Simulation summary

Q: What does TASK give for O vacancy near the amorphous HfO2/amorphous InGaZn4O7 interface (site with 1 Ga and 3 Zn neighbors in amorphous InGaZn4O7, 2.9 Å away from interface 2) (remark: one site in one model; one charge is only metastable; the glass itself may hold the carrier; a lower structure may be missing; the same calculation in HSE06 missed its lab check)?
A: The (+2/+1) charge transition level above the a-InGaZn4O7 VBM is 2.49 eV and the (+2/0) charge transition level above the a-InGaZn4O7 VBM is 2.30 eV.

Q: What does HSE06 give for O_i point defect near the interface of a-Al2O3 on a-InGaZn4O7 (5.4 Å from interface 2 in a-Al2O3, bonded to 1 O for q = +2 and to 4 Al for q = -2) (remark: one site in one model; the glass itself may hold the carrier; the defect moves or rebonds away from this site; this method missed its lab check)?
A: The (+2/0) charge transition level above the a-InGaZn4O7 VBM is 0.89 eV, the energy from the +2/0 transition level up to the amorphous InGaZn4O7 CBM is 1.58 eV, the (+2/0) charge transition level above the a-Al2O3 VBM is 0.69 eV and the energy from the +2/0 transition level up to the amorphous Al2O3 CBM is 4.75 eV.